Simulation summary

## orthorhombic ZnSn<sub>4</sub> (Ccce, #68), (110) facet, 11.3 Å thin film
PET-OMat-S (machine-learned potential) results
E<sub>surf</sub>: 0.28 J m⁻²

## monoclinic Sr<sub>2</sub>Hg<sub>4</sub>In<sub>2</sub>BiSb (Cm, #8)
HSE06 hybrid DFT results
electronic density of states near the Fermi level (within about 0.4 eV): 0.197 states/eV per atom

## tetragonal MoRh (P4/mmm, #123)
PET-OMat-S (machine-learned potential) results
E<sub>form</sub>: -0.18 eV atom⁻¹

## Ti<sub>2</sub>Al<sub>3</sub>, slab cut parallel to the (100) plane, around 8 Å thick, {110} surface in the parent cubic setting, substitutional Si on the outermost Al sites
HSE06 hybrid DFT results
work function: 3.87 eV

## orthorhombic YB<sub>2</sub>C (Pbam, #55), (100) facet, 6.7 Å thin film
r2SCAN meta-GGA results
E<sub>surf</sub>: 2.43 J m⁻²

## CdCl2-type cadmium bromide, ultrathin sheet, layer count 3
rev-vdW-DF2 results
electron affinity (EA): 4.55 eV

## trigonal HfZrTi<sub>4</sub>N<sub>6</sub> (P3m1, #156), F<sub>N</sub> (site 2 of 6), 1 of 24 replaced
DFT (PBEsol) results
ΔE<sub>sub</sub>: 0.59 eV

## MgCdTeS (Cm)
MACE-MPA-0+D3(BJ) (machine-learned potential) results
K<sub>0</sub>: 47 GPa

## Cd3S2Se (Fdd2), (010) surface, 18.8 Å film
DFT-LDA results
remark: doubtful: it includes the strain energy of another functional's geometry
E<sub>surf</sub>: 0.47 J m⁻²

## trigonal In<sub>2</sub>AlN<sub>3</sub> (P-3m1, #164), (10-10) facet, 8.2 Å thin film
DFT (PBEsol) results
work function: 5.05 eV

## monoclinic CoRhTe<sub>2</sub>Br<sub>2</sub> (Pm, #6)
r²SCAN+rVV10 results
crystallographic density D<sub>x</sub>: 6.547 g/cm3
average nearest-neighbor distance: 2.526 Å
average distance from Co to its 6 nearest neighbors: 2.523 Å
average distance from Rh to its 6 nearest neighbors: 2.600 Å

## orthorhombic Ba<sub>2</sub>Sr<sub>3</sub>Pd (Immm, #71), (010) facet, 11.9 Å thin film
r2SCAN meta-GGA results
electronic density of states near the Fermi level (within about 0.2 eV): 0.962 states/eV per atom